Relaxed structures from a DFT study of Be on Ga's site in GaSb (F-43m)

They can include metastable forms, forms that only their symmetry keeps from distorting, and reference structures, such as a clean host or a free molecule. Many lattices were held, and may come from another functional. Learned potentials proposed many of the starting structures, and made any amorphous part.

A supercell with the defect (1 Be, 107 Ga and 108 Sb atoms, charge -1), relaxed in r2SCAN:
216
Lattice="0.0002 0 -18.3959 18.3976 0 -0.0002 0 -18.3979 0" pbc="T T T"
Ga 15.288 -15.376 -18.367
Ga 18.386 -12.278 -18.393
Ga 6.145 -6.121 -18.392
Ga 9.243 -3.023 -18.367
Be 12.271 -0.006 -18.389
Sb 13.698 -16.96 -16.963
Sb 10.827 -1.433 -16.963
Sb 1.528 -16.866 -16.865
Sb 7.682 -16.866 -16.865
Sb 4.602 -13.802 -16.864
Sb 10.734 -13.815 -16.865
Sb 16.846 -13.816 -16.87
Sb 1.528 -10.736 -16.865
Sb 7.669 -10.735 -16.864
Sb 13.796 -10.736 -16.865
Sb 4.603 -7.661 -16.865
Sb 10.733 -7.661 -16.865
Sb 16.86 -7.661 -16.865
Sb 1.529 -4.595 -16.865
Sb 7.683 -4.58 -16.87
Sb 13.794 -4.579 -16.867
Sb 4.603 -1.531 -16.865
Sb 16.844 -1.529 -16.867
Ga 15.287 -18.366 -15.374
Ga 12.294 -15.375 -15.373
Ga 12.233 -3.022 -15.374
Ga 9.243 -0.029 -15.373
Ga 6.143 -15.34 -15.337
Ga 18.39 -15.333 -15.332
Ga 3.067 -12.268 -15.332
Ga 9.207 -12.275 -15.337
Ga 15.33 -12.273 -15.331
Ga 6.135 -9.2 -15.332
Ga 12.265 -9.199 -15.334
Ga 18.395 -9.198 -15.333
Ga 3.066 -6.13 -15.333
Ga 9.2 -6.125 -15.331
Ga 15.322 -6.122 -15.339
Ga 6.14 -3.065 -15.331
Ga 18.387 -3.057 -15.34
Ga 3.067 0 -15.333
Sb 4.602 -16.865 -13.8
Sb 10.734 -16.866 -13.815
Sb 16.846 -16.87 -13.816
Sb 1.531 -13.8 -13.8
Sb 7.668 -13.801 -13.8
Sb 13.792 -13.816 -13.816
Sb 4.6 -10.732 -13.798
Sb 10.732 -10.735 -13.801
Sb 16.862 -10.733 -13.8
Sb 1.532 -7.664 -13.799
Sb 7.668 -7.664 -13.8
Sb 13.797 -7.661 -13.802
Sb 4.6 -4.597 -13.8
Sb 10.737 -4.581 -13.816
Sb 16.86 -4.595 -13.802
Sb 1.529 -1.531 -13.802
Sb 7.683 -1.526 -13.816
Sb 13.794 -1.529 -13.817
Ga 18.386 -18.394 -12.276
Ga 3.067 -15.334 -12.266
Ga 9.207 -15.34 -12.273
Ga 15.33 -15.333 -12.272
Ga -0.001 -12.267 -12.265
Ga 6.136 -12.269 -12.266
Ga 12.269 -12.278 -12.276
Ga 3.066 -9.199 -12.265
Ga 9.202 -9.2 -12.266
Ga 15.329 -9.198 -12.267
Ga 6.134 -6.132 -12.265
Ga 12.261 -6.121 -12.276
Ga 18.394 -6.129 -12.268
Ga 3.066 -3.063 -12.267
Ga 9.2 -3.065 -12.271
Ga 15.322 -3.057 -12.275
Ga 6.145 -0.003 -12.275
Ga 12.265 0 -12.278
Sb 1.528 -16.867 -10.735
Sb 7.669 -16.865 -10.734
Sb 13.796 -16.866 -10.736
Sb 4.6 -13.8 -10.731
Sb 10.733 -13.802 -10.734
Sb 16.862 -13.8 -10.733
Sb 1.532 -10.732 -10.732
Sb 7.667 -10.733 -10.732
Sb 13.796 -10.736 -10.736
Sb 4.599 -7.665 -10.732
Sb 10.734 -7.661 -10.736
Sb 16.862 -7.664 -10.733
Sb 1.532 -4.597 -10.733
Sb 7.668 -4.597 -10.733
Sb 13.797 -4.595 -10.736
Sb 4.603 -1.53 -10.736
Sb 10.733 -1.531 -10.736
Sb 16.86 -1.531 -10.736
Ga 6.136 -15.335 -9.197
Ga 12.266 -15.336 -9.197
Ga 18.396 -15.334 -9.197
Ga 3.067 -12.267 -9.197
Ga 9.202 -12.268 -9.197
Ga 15.329 -12.268 -9.197
Ga -0.001 -9.199 -9.198
Ga 6.134 -9.2 -9.198
Ga 12.265 -9.199 -9.197
Ga 3.066 -6.131 -9.198
Ga 9.202 -6.131 -9.197
Ga 15.328 -6.13 -9.199
Ga 6.135 -3.064 -9.197
Ga 12.265 -3.063 -9.198
Ga 18.395 -3.063 -9.199
Ga 3.067 0 -9.197
Ga 9.203 0 -9.197
Ga 15.328 0 -9.198
Sb 4.605 -16.868 -7.66
Sb 10.734 -16.867 -7.66
Sb 16.861 -16.865 -7.662
Sb 1.533 -13.8 -7.664
Sb 7.669 -13.801 -7.663
Sb 13.797 -13.802 -7.662
Sb 4.6 -10.733 -7.664
Sb 10.735 -10.737 -7.66
Sb 16.863 -10.732 -7.665
Sb 1.532 -7.665 -7.665
Sb 7.667 -7.665 -7.665
Sb 13.796 -7.661 -7.661
Sb 4.6 -4.598 -7.665
Sb 10.732 -4.596 -7.663
Sb 16.862 -4.596 -7.664
Sb 1.528 -1.53 -7.661
Sb 7.669 -1.532 -7.662
Sb 13.796 -1.531 -7.661
Ga 6.146 -18.395 -6.118
Ga 3.067 -15.335 -6.129
Ga 9.202 -15.334 -6.122
Ga 15.324 -15.34 -6.122
Ga 6.135 -12.268 -6.13
Ga 12.263 -12.279 -6.118
Ga 18.395 -12.269 -6.129
Ga 3.067 -9.199 -6.13
Ga 9.202 -9.2 -6.129
Ga 15.329 -9.2 -6.129
Ga -0.001 -6.131 -6.131
Ga 6.136 -6.13 -6.129
Ga 12.269 -6.121 -6.12
Ga 3.067 -3.064 -6.129
Ga 9.207 -3.059 -6.122
Ga 15.33 -3.065 -6.124
Ga 12.266 -0.001 -6.117
Ga 18.386 -0.004 -6.12
Sb 1.53 -16.865 -4.596
Sb 7.686 -16.873 -4.579
Sb 13.796 -16.866 -4.582
Sb 4.602 -13.802 -4.596
Sb 10.74 -13.819 -4.579
Sb 16.862 -13.801 -4.597
Sb 1.533 -10.733 -4.598
Sb 7.669 -10.735 -4.596
Sb 13.797 -10.735 -4.596
Sb 4.6 -7.665 -4.598
Sb 10.733 -7.663 -4.596
Sb 16.862 -7.663 -4.597
Sb 1.531 -4.597 -4.597
Sb 7.668 -4.597 -4.597
Sb 13.791 -4.58 -4.581
Sb 4.602 -1.532 -4.596
Sb 10.733 -1.531 -4.582
Sb 16.845 -1.526 -4.581
Ga 6.142 -15.334 -3.063
Ga 18.389 -15.34 -3.058
Ga 3.067 -12.268 -3.063
Ga 9.202 -12.275 -3.063
Ga 15.324 -12.275 -3.058
Ga 6.136 -9.2 -3.063
Ga 12.266 -9.2 -3.062
Ga 18.396 -9.199 -3.064
Ga 3.067 -6.131 -3.063
Ga 9.207 -6.124 -3.058
Ga 15.33 -6.125 -3.065
Ga 6.143 -3.059 -3.058
Ga 18.39 -3.065 -3.065
Ga 3.067 0 -3.062
Ga 9.246 -18.37 -3.019
Ga 12.237 -15.379 -3.019
Ga 12.294 -3.023 -3.022
Ga 15.288 -0.029 -3.022
Sb 4.604 -16.867 -1.531
Sb 16.847 -16.866 -1.532
Sb 1.53 -13.802 -1.533
Sb 7.686 -13.819 -1.525
Sb 13.796 -13.815 -1.532
Sb 4.604 -10.737 -1.53
Sb 10.734 -10.737 -1.531
Sb 16.861 -10.735 -1.533
Sb 1.528 -7.661 -1.531
Sb 7.669 -7.663 -1.532
Sb 13.796 -7.66 -1.532
Sb 4.602 -4.596 -1.533
Sb 10.733 -4.582 -1.532
Sb 16.845 -4.58 -1.528
Sb 1.528 -1.531 -1.532
Sb 7.682 -1.531 -1.532
Sb 10.835 -16.968 -1.43
Sb 13.698 -1.433 -1.438
Ga 9.246 -15.378 -0.028
Ga 3.067 -15.336 0
Ga 6.146 -12.279 -0.002
Ga 12.266 -12.281 0.001
Ga 3.067 -9.2 0
Ga 9.203 -9.2 0
Ga 15.328 -9.199 0
Ga 12.265 -6.118 0
Ga 18.386 -6.121 -0.004
Ga 3.066 -3.063 0
Ga 15.287 -3.022 -0.032
Ga 6.148 -0.001 0.001
Ga 18.383 0 0

The perfect crystal (108 Ga and 108 Sb atoms), relaxed in r2SCAN with the lattice held:
216
Lattice="0.0002 0 -18.3959 18.3976 0 -0.0002 0 -18.3979 0" pbc="T T T"
Sb 1.532 -16.864 -16.864
Sb 7.666 -16.864 -16.863
Sb 13.799 -16.864 -16.863
Sb 4.598 -13.799 -16.864
Sb 10.732 -13.799 -16.863
Sb 16.865 -13.799 -16.864
Sb 1.533 -10.733 -16.863
Sb 7.666 -10.733 -16.863
Sb 13.798 -10.732 -16.863
Sb 4.599 -7.666 -16.863
Sb 10.732 -7.666 -16.863
Sb 16.864 -7.666 -16.863
Sb 1.533 -4.599 -16.864
Sb 7.665 -4.599 -16.863
Sb 13.799 -4.599 -16.863
Sb 4.599 -1.532 -16.863
Sb 10.732 -1.533 -16.863
Sb 16.865 -1.532 -16.864
Ga 0 -15.332 -15.33
Ga 6.133 -15.332 -15.33
Ga 12.265 -15.332 -15.33
Ga 3.067 -12.266 -15.33
Ga 9.199 -12.266 -15.33
Ga 15.332 -12.266 -15.33
Ga 0 -9.199 -15.33
Ga 6.133 -9.199 -15.33
Ga 12.266 -9.199 -15.33
Ga 3.067 -6.133 -15.33
Ga 9.199 -6.133 -15.33
Ga 15.332 -6.133 -15.33
Ga 0 -3.066 -15.33
Ga 6.133 -3.066 -15.33
Ga 12.266 -3.066 -15.33
Ga 3.067 0 -15.33
Ga 9.199 0 -15.33
Ga 15.332 0 -15.33
Sb 4.599 -16.864 -13.798
Sb 10.732 -16.864 -13.797
Sb 16.865 -16.864 -13.798
Sb 1.533 -13.799 -13.798
Sb 7.666 -13.798 -13.798
Sb 13.799 -13.798 -13.798
Sb 4.599 -10.733 -13.797
Sb 10.732 -10.732 -13.797
Sb 16.865 -10.733 -13.797
Sb 1.533 -7.666 -13.797
Sb 7.666 -7.665 -13.797
Sb 13.799 -7.666 -13.798
Sb 4.6 -4.599 -13.797
Sb 10.732 -4.599 -13.797
Sb 16.864 -4.599 -13.798
Sb 1.533 -1.532 -13.797
Sb 7.666 -1.533 -13.797
Sb 13.798 -1.533 -13.798
Ga 3.067 -15.332 -12.264
Ga 9.199 -15.332 -12.264
Ga 15.332 -15.332 -12.264
Ga 0 -12.266 -12.264
Ga 6.133 -12.266 -12.264
Ga 12.265 -12.266 -12.264
Ga 3.067 -9.199 -12.264
Ga 9.199 -9.199 -12.264
Ga 15.332 -9.199 -12.264
Ga 0 -6.133 -12.264
Ga 6.133 -6.133 -12.264
Ga 12.266 -6.133 -12.264
Ga 3.067 -3.066 -12.264
Ga 9.199 -3.066 -12.264
Ga 15.332 -3.066 -12.264
Ga 0 0 -12.264
Ga 6.133 0 -12.264
Ga 12.265 0 -12.264
Sb 1.533 -16.865 -10.731
Sb 7.665 -16.864 -10.732
Sb 13.798 -16.865 -10.731
Sb 4.599 -13.799 -10.732
Sb 10.732 -13.799 -10.732
Sb 16.865 -13.798 -10.732
Sb 1.533 -10.732 -10.732
Sb 7.666 -10.732 -10.731
Sb 13.798 -10.732 -10.732
Sb 4.599 -7.665 -10.731
Sb 10.731 -7.665 -10.731
Sb 16.865 -7.666 -10.732
Sb 1.533 -4.599 -10.731
Sb 7.665 -4.599 -10.732
Sb 13.799 -4.599 -10.732
Sb 4.599 -1.533 -10.731
Sb 10.732 -1.533 -10.732
Sb 16.864 -1.533 -10.732
Ga 0 -15.332 -9.198
Ga 6.133 -15.332 -9.198
Ga 12.265 -15.332 -9.198
Ga 3.067 -12.266 -9.198
Ga 9.199 -12.266 -9.198
Ga 15.332 -12.266 -9.198
Ga 0 -9.199 -9.198
Ga 6.133 -9.199 -9.198
Ga 12.265 -9.199 -9.198
Ga 3.067 -6.133 -9.198
Ga 9.199 -6.133 -9.198
Ga 15.332 -6.133 -9.198
Ga 0 -3.066 -9.198
Ga 6.133 -3.066 -9.198
Ga 12.265 -3.066 -9.198
Ga 3.067 0 -9.198
Ga 9.199 0 -9.198
Ga 15.332 0 -9.198
Sb 4.599 -16.864 -7.665
Sb 10.732 -16.864 -7.666
Sb 16.865 -16.865 -7.665
Sb 1.533 -13.799 -7.665
Sb 7.665 -13.798 -7.665
Sb 13.798 -13.799 -7.665
Sb 4.599 -10.732 -7.665
Sb 10.731 -10.732 -7.665
Sb 16.865 -10.732 -7.665
Sb 1.533 -7.666 -7.665
Sb 7.665 -7.666 -7.665
Sb 13.799 -7.665 -7.665
Sb 4.599 -4.599 -7.665
Sb 10.732 -4.599 -7.666
Sb 16.865 -4.599 -7.666
Sb 1.533 -1.533 -7.665
Sb 7.665 -1.533 -7.666
Sb 13.799 -1.532 -7.666
Ga 3.067 -15.332 -6.132
Ga 9.199 -15.332 -6.132
Ga 15.332 -15.332 -6.132
Ga 0 -12.266 -6.132
Ga 6.133 -12.266 -6.132
Ga 12.265 -12.266 -6.132
Ga 3.067 -9.199 -6.132
Ga 9.199 -9.199 -6.132
Ga 15.332 -9.199 -6.132
Ga 0 -6.133 -6.132
Ga 6.133 -6.133 -6.132
Ga 12.265 -6.133 -6.132
Ga 3.067 -3.066 -6.132
Ga 9.199 -3.066 -6.132
Ga 15.332 -3.066 -6.132
Ga 0 0 -6.132
Ga 6.133 0 -6.132
Ga 12.265 0 -6.132
Sb 1.533 -16.865 -4.599
Sb 7.666 -16.864 -4.599
Sb 13.799 -16.865 -4.599
Sb 4.599 -13.798 -4.599
Sb 10.732 -13.798 -4.599
Sb 16.865 -13.799 -4.599
Sb 1.533 -10.732 -4.599
Sb 7.665 -10.732 -4.599
Sb 13.798 -10.732 -4.599
Sb 4.599 -7.666 -4.599
Sb 10.732 -7.666 -4.599
Sb 16.865 -7.666 -4.599
Sb 1.533 -4.599 -4.599
Sb 7.665 -4.599 -4.599
Sb 13.798 -4.599 -4.6
Sb 4.599 -1.533 -4.599
Sb 10.732 -1.533 -4.599
Sb 16.864 -1.533 -4.599
Ga 0 -15.332 -3.066
Ga 6.133 -15.332 -3.066
Ga 12.265 -15.332 -3.066
Ga 3.066 -12.266 -3.066
Ga 9.199 -12.266 -3.066
Ga 15.332 -12.266 -3.066
Ga 0 -9.199 -3.066
Ga 6.133 -9.199 -3.066
Ga 12.265 -9.199 -3.066
Ga 3.067 -6.133 -3.066
Ga 9.199 -6.133 -3.066
Ga 15.332 -6.133 -3.066
Ga 0 -3.066 -3.066
Ga 6.133 -3.066 -3.066
Ga 12.265 -3.066 -3.066
Ga 3.066 0 -3.066
Ga 9.199 0 -3.066
Ga 15.332 0 -3.066
Sb 4.599 -16.864 -1.533
Sb 10.732 -16.864 -1.533
Sb 16.865 -16.865 -1.532
Sb 1.533 -13.799 -1.532
Sb 7.665 -13.799 -1.533
Sb 13.798 -13.799 -1.533
Sb 4.599 -10.733 -1.533
Sb 10.732 -10.732 -1.533
Sb 16.865 -10.732 -1.533
Sb 1.533 -7.666 -1.533
Sb 7.666 -7.666 -1.533
Sb 13.798 -7.666 -1.533
Sb 4.598 -4.599 -1.533
Sb 10.732 -4.599 -1.533
Sb 16.865 -4.599 -1.533
Sb 1.533 -1.532 -1.533
Sb 7.665 -1.533 -1.533
Sb 13.799 -1.532 -1.534
Ga 3.066 -15.332 0
Ga 9.199 -15.332 0
Ga 15.332 -15.332 0
Ga 0 -12.266 0
Ga 6.133 -12.266 0
Ga 12.265 -12.266 0
Ga 3.066 -9.199 0
Ga 9.199 -9.199 0
Ga 15.332 -9.199 0
Ga 0 -6.133 0
Ga 6.133 -6.133 0
Ga 12.265 -6.133 0
Ga 3.066 -3.066 0
Ga 9.199 -3.066 0
Ga 15.332 -3.066 0
Ga 0 0 0
Ga 6.133 0 0
Ga 12.265 0 0
